Computed values

According to rev-vdW-DF2 on r2SCAN+rVV10 geometries, one H2O molecule in OSG network (SiCOH) of composition Si30C10O55H30 with a third as many CH3 groups as silicon atoms (at one cell's lowest site, centred 2.47 Å from the nearest atom of the undisturbed glass, closest contact H to O 1.90 Å) (remark: not checked against measurements; the glass is a bond-switching model) has a solution energy (from the free gas, negative if bound) of -0.42 eV. At the RPBE//r2SCAN+rVV10 level, the reaction HF(g) → F(surface) + 1/2 H2(g) on clean AlN(10-10) surface after uptake of 6.5 F atoms/nm² (0.93 nm² cell) (remark: not checked against measurements; a rebuilt layer, which a real surface needn't reach) shows a mean reaction energy (from zero up to this coverage) of -1.31 eV. According to transition-state theory on ωB97M-V//r2SCAN+rVV10, the reaction O-Mo(NMe2)3* → O-MoH(NMe2)2* + MeN=CH2 (β-hydride elimination; following O-H* + Mo(NMe2)4 → O-Mo(NMe2)3* + HNMe2; the grafted Mo is bonded to one O of the surface) on OH-terminated α-cristobalite SiO2(101), 4.9 single SiOH/nm² (1.63 nm² cell) (remark: not checked against measurements; the products lie above the transition state) has a log10 of the rate constant of crossing the barrier in s⁻¹ (100 °C) of -2.2, a log10 of the rate constant of crossing the barrier in s⁻¹ (200 °C) of 0.9, a log10 of the rate constant of crossing the barrier in s⁻¹ (300 °C) of 2.9 and a log10 of the rate constant of crossing the barrier in s⁻¹ (400 °C) of 4.4. At the binary-encounter-Bethe (BEB) theory on Hartree-Fock orbitals with an ωB97M-V threshold level, gaseous OF (name: oxygen monofluoride) (remark: not checked against measurements) shows a total electron-impact ionization cross section at 200 eV of 2.27 Å², a total electron-impact ionization cross section at 500 eV of 1.53 Å² and a total electron-impact ionization cross section at 1000 eV of 0.985 Å². According to transition-state theory on r2SCAN+rVV10, the reaction O-H* + HfI4 → O-HfI3* + HI (first ligand exchange) on hydroxylated α-Al2O3(0001), with 15.3 bridging OH per nm² (1.37 nm² cell) (remark: this method missed its lab check on barriers; a lower path may exist; a more strongly bound state lies off this path) has a log10 of the rate constant of crossing the barrier in s⁻¹ (from the adsorbed state, 100 °C) of 0.6, a log10 of the rate constant of crossing the barrier in s⁻¹ (from the adsorbed state, 200 °C) of 3.3, a log10 of the rate constant of crossing the barrier in s⁻¹ (from the adsorbed state, 300 °C) of 5.1 and a log10 of the rate constant of crossing the barrier in s⁻¹ (from the adsorbed state, 400 °C) of 6.4. According to r2SCAN+rVV10, the reaction Ca-O + H2O → Ca-OH + H-O of one molecule with one Ca-O bond in CaMgSi2O6 (amorphous) (at one 2.24 Å bond picked for a low transition state, with the attacked Ca bonded to 5 O, and the leaving O to 1 Si, 1 Mg and 1 Ca at angles of 99° and 107° to the bond) (remark: a learned potential made the glass; the attacked bond doesn't fully break) has a computed gap of the cell at Γ (at the transition state) of 4.72 eV and a computed gap of the cell at Γ (in the product) of 4.70 eV. According to DFT-r2SCAN, an O atom (neighbours Ga at 1.84 Å (which has 4 O), Ga at 1.95 Å (5 O), Ga at 1.99 Å (6 O)) in a-Ga2O3 (defect-free, quenched sample 1) (remark: not checked against measurements; a learned potential made the glass) has an initial-state O 1s binding-energy shift (relative to its element's mean in the defect-free film) of -0.27 eV. According to ωB97M-V/SMD//B3LYP-D4, the first intermediate in the aqueous cleavage of the Si-O bond of Si(OH)2F-OSi(OH)3 (a cluster model of SiO2) by NH2OH (by its O) (3 further explicit waters, etchant at 1 mol/L, associative path; at this point: adduct) has a Si-O Wiberg bond order (bond to the leaving group) of 0.67, an intrinsic atomic orbital charge on the central Si of 1.92 e and an intrinsic atomic orbital charge on the leaving O of -1.03 e. At the LAK on r2SCAN geometries level, an O atom (bonded to 3 In and 1 Zn at 1.90 to 2.26 Å) in In-Ga-Zn oxide (amorphous, 3:1:1 metal atomic ratio) (defect-free, quenched sample 2) (remark: such values missed their lab check; a learned potential made the glass) shows a quadrupole coupling C_Q of ¹⁷O of -1.57 MHz. According to PBE0-D3(BJ), the gas-phase reaction Bi(OiPr)3 → Bi(OH)(OiPr)2 + propene has a magnitude of the transition state's imaginary frequency of 1797 cm-1, a C-H distance in the transition state (breaking bond) of 1.329 Å, a O-C distance in the transition state (breaking bond) of 2.013 Å and a O-H distance in the transition state (forming bond) of 1.315 Å. According to rev-vdW-DF2, Ir(Me-amd)(CO) adsorbed on Si-terminated IrSi(011) (axes b < a < c) (Me-amd: N,N'-dimethylacetamidinate) has a shortest bond from adsorbate Ir to surface Si of 2.36 Å, a shortest bond from adsorbate Ir to surface Ir of 2.73 Å, a shortest bond from adsorbate N to surface Si of 1.82 Å, a Ir-N bond length within the adsorbate of 2.14 Å, a longest C-N bond length within the adsorbate of 1.47 Å and a C-C bond length within the adsorbate of 1.50 Å. According to RPBE//r2SCAN+rVV10, the reaction Si2H6(g) + H* → Si2H5* + H2(g) (exchange with a surface group; the molecule's Si atom gives one of its own H atoms to the leaving group, and takes the surface's) at a surface Ge atom next to Si on Si(001)-(2×1):H (2.36 nm² cell) (remark: not checked against measurements) has an activation barrier (from the adsorbed state) of 1.90 eV, a transition-state energy (relative to the separated reactants) of 2.29 eV, a reverse barrier (from the adsorbed products) of 2.18 eV and an overall barrier (largest rise from any state to a later one, desorption included) of 2.29 eV. At the ωB97M-V/SMD//B3LYP-D4 with no outer waters and a literature proton hydration energy level, the aqueous equilibrium [Cu(C2H7NO)(H2O)2]⁺ ⇌ [Cu(C2H7NO)(OH)] + H2O + H⁺ (ligand, in any protonation state: ethanolamine) (remark: this method missed its lab check; the method's mean absolute error on like measurements is 4.1 log units) shows a pKa at 25 °C of 5.5 and a standard Gibbs energy of reaction at 25 °C of 31.6 kJ/mol. At the DD-PBE0 on HSE06 geometries level, N on O's site in rutile SnO2 (space group P42/mnm) (charge 0, spin 1/2, about C2v symmetry, nucleus: O with 3 Sn at 2.05 to 2.08 Å, 3.21 Å from the atom with the most spin, mean of 2 alike) shows an isotropic ¹⁷O hyperfine coupling a of 2.18 MHz, an axial ¹⁷O hyperfine coupling b (A∥ = a + 2b) of 0.26 MHz, a quadrupole coupling eQVzz/h of ¹⁷O of 6.45 MHz and a net spin on the atom (in its Voronoi cell) of -0.003 electrons. At the DFT-PBEsol level, an individual Ir atom on the (211) surface of W (remark: the same calculation in r2SCAN+rVV10 missed its lab check on metal adatoms) shows an adsorption energy from the free atom (negative if bound) of -8.662 eV. At the a collision-limit estimate on PBE0-D3(BJ) level, the gas-phase reaction Cu(acac)(NCMe) → Cu(acac) + MeCN (NCMe: acetonitrile, acac: acetylacetonato) (remark: not checked against measurements) shows a log10 of an upper bound on the high-pressure rate constant in s⁻¹ (200 °C) of 3.2, a log10 of an upper bound on the high-pressure rate constant in s⁻¹ (300 °C) of 5.5 and a log10 of an upper bound on the high-pressure rate constant in s⁻¹ (400 °C) of 7.1. At the r2SCAN+rVV10 level, a surface Ru atom (bonded to O and 9 Ru, and to Cl of the adsorbate; 1.1 Å below the adsorbate-free surface's top heavy atom; one of 4 alike) beside reacted PCl3 (split into ClP (on O and Ru) and 2 × Cl (on Ru)) on (0001) face of ruthenium with 25% of its hcp hollows filled by oxygen in a 2×2 superstructure (coverage 0.99 per nm²) (remark: other products may be lower) shows a bond length Ru-O of 2.03 Å, a shortest bond length Ru-Ru of 2.59 Å, a longest bond length Ru-Ru of 2.86 Å and a bond length Ru-Cl (to the adsorbate) of 2.47 Å. At the DD-PBE0 level, an O vacancy in amorphous Ga-Zn oxide (Ga:Zn = 1:2) (156-atom sample no. 2) (remark: a learned potential made the glass; not checked against measurements; corrected for the glass's own relaxation) shows a long-range migration barrier from the deepest site (charge +2) of 1.83 eV. At the r2SCAN ΔSCF on r2SCAN+rVV10 geometries level, a C atom (in CO2; bonded to 2 O, and to O of the surface) of reacted CO2 (turned into CHO3 (with OH from the slab, on Hf)) on hydroxylated m-HfO2(-111) slab with 2.3 singly coordinated and 2.3 bridge-bonded OH groups per nm² of surface (coverage 0.76 per nm²) (remark: its lab check passed, but had no case like this; other products may be lower; less sure, as electrons probably drifted into a level that the hole pulls down) shows a core-level C 1s binding energy (from the vacuum level of the adsorbate-free surface, calibrated to one measured line) of 295.34 eV. At the rev-vdW-DF2//r2SCAN+rVV10 level, SiH2(NHtBu)2 adsorbed on Si(111), with one CH3 on each top Si atom (coverage 0.65 per nm², intact) (remark: not checked against measurements) shows an adsorption energy (negative if bound) of -0.47 eV. According to DFT-r2SCAN, an O atom (bonded to 1 In, 2 Ga and 1 Zn; 3.23 Å from the defect) at interstitial H (charge +1; as a hydroxyl; nearest metals Ga at 2.6 Å, In at 2.6 Å, Ga at 2.7 Å, In at 2.8 Å and In at 3.0 Å) in In-Ga-Zn oxide (amorphous, 2:3:1 metal atomic ratio) (remark: such values missed their lab check; a learned potential made the glass) has a quadrupole coupling C_Q of ¹⁷O of 4.16 MHz and a field-gradient asymmetry η of 0.57. At the r2SCAN+rVV10//rev-vdW-DF2 level, CH2C* on Si-terminated TaSi2(10-12) (remark: the same calculation in rev-vdW-DF2 missed its lab check) shows a formation energy (against CH4(g) and H2(g)) of 2.04 eV. At the HSE06 on r2SCAN geometries level, an In atom (bonded to 4 O; to 5 O without the defect; 2.17 Å from the defect) at an O vacancy (charge +2; the missing O was bonded to 1 In, 1 Ga and 1 Zn; nearest metals Zn at 1.9 Å, In at 2.2 Å, Ga at 2.5 Å, Ga at 3.2 Å and Ga at 3.3 Å) in amorphous InGaZnO4 of low density (4.75 g/cm³) (remark: such values missed their lab check, which had only other elements; a learned potential made the glass) shows a quadrupole coupling C_Q of ¹¹⁵In of -221 MHz. At the r2SCAN on r2SCAN+rVV10 geometries level, the reaction Si-Si + H2O → Si-OH + H-Si of one molecule with one Si-Si bond in amorphous silicon nitride with excess silicon and 13 at.% incorporated H (SiN:H, simulated as Si52N56H16) (at one 2.5 Å bond picked as typical, with the attacked Si bonded to 3 N and 1 Si, and the leaving Si to 3 N and 1 Si at angles of 81°, 109° and 133° to the bond) (remark: not checked against measurements; the glass is a bond-switching model) shows an energy of the molecule beside the bond before it reacts (relative to the free gas and the empty glass) of -0.52 eV. According to r2SCAN+rVV10, wurtzite-type Al0.75Sc0.25N with lanthanum substituted on 12.5% of the cation sites (stress-free, one quasi-random Al30Sc12La6N48 cell, uniform polarization reversal through the layered hexagonal structure) (remark: not checked against measurements) has a switching barrier of 169.5 meV per formula unit, an energy of the reversed state relative to the start, with the dopants left in place of 17.7 meV per formula unit and a spontaneous polarization (half the charge switched along c) of 107.0 μC/cm². At the DFT-HSE06 level, an interstitial H atom close to the interface between Al2O3 and 4H-SiC(0001) (2.5 Å into the 4H-SiC from interface 1, the Si face, (0001), of 4H-SiC against Al2O3, bonded to 1 C + 1 Si at charge +1, bonded to 3 Si at charge -1) (remark: one site in one model; its depth differs with its charge; this method missed its lab check) shows a transition level above valence band of 4H-SiC (+1/-1) of 2.03 eV, a transition level below conduction band of 4H-SiC (+1/-1) of 1.11 eV, a transition level above valence band of amorphous Al2O3 (+1/-1) of 3.59 eV and a transition level below conduction band of amorphous Al2O3 (+1/-1) of 1.85 eV. At the DFT-r2SCAN level, O_i at the bcc Mo Σ33 (-2 -13 5)/(-3 -3 2) asymmetric boundary (33.6°) (site ranked 1 of 90 from the most stable by a learned potential, 0.72 solute atoms per nm²) shows a shortest O-Mo distance of 2.08 Å, a Bader charge of the O solute of -1.27 e and a Voronoi volume of the O solute of 11.2 Å³. According to r2SCAN+rVV10, Au on Pt's site beside a vacancy of Se in free-standing monolayer 1T-PtSe2 (remark: an unsure charge correction; such values missed their lab check) has a transition level above valence band (+2/+1) of -0.79 eV, a transition level below conduction band (+2/+1) of 2.36 eV and a transition level relative to the vacuum level (+2/+1) of -6.74 eV. At the DFT-PBEsol level, Al substituting for Si at the coincidence interface of C54 TiSi2(001) with Ru(0001) (one solute atom per 0.79 nm², matched at 1:3 surface cells, rotated by 29.9°, Ru strained by 2% and 1.4%, with a the shortest axis and c the longest) (remark: not checked against measurements; an idealized interface, with no sites tried inside the Ru) shows a segregation energy from a substitutional site in bulk TiSi2 (negative if bound) (most stable site) of -0.27 eV. According to RPBE//r2SCAN+rVV10, the removal of one surface atom as AlBr3(g) on clean RuAl(110) surface after uptake of 4.0 Br atoms/nm² (1.00 nm² cell) (remark: not checked against measurements; an upper bound; r2SCAN+rVV10's magnetism here may be an artefact) has a removal energy (at the easiest site found, with any ligands taken from the surface) of 3.70 eV. At the ωB97M-V/SMD//B3LYP-D4 level, aqueous Si-N scission of Si(NH2)3-NHSiH3 (SiN cluster model) by 2 HF (3 further explicit waters, etchant at 1 mol/L, its parts already together, associative path) (remark: this method missed its lab check) shows a Gibbs energy of the third intermediate relative to the separated reactants (adduct, 25 °C) of -99.2 kJ/mol, a Gibbs energy of the fourth intermediate relative to the separated reactants (adduct, 25 °C) of -57.3 kJ/mol, a Gibbs energy of the fifth transition state relative to the separated reactants (H transfer, 25 °C) of -52.5 kJ/mol, a Gibbs energy of the fifth intermediate relative to the separated reactants (adduct, 25 °C) of -61.4 kJ/mol, a Gibbs energy of the sixth transition state relative to the separated reactants (Si-N breaks, 25 °C) of -54.8 kJ/mol and a Gibbs energy of the product complex relative to the separated reactants (25 °C) of -103.6 kJ/mol. At the rev-vdW-DF2 level, cyclo[CCHCH2CHCHCHCHCH]* → cyclo[CCCH2CHCHCHCHCH]* + H* on Cu(111) (remark: not checked against measurements) shows a reaction energy (each species adsorbed separately) of 0.27 eV.